Computed values

Within DFT-r2SCAN, Al2Ga3InP6 (P-4m2) is found to have a computed widest gap near the Fermi level of 1.702 eV and a computed gap between filled and empty levels of 1.702 eV.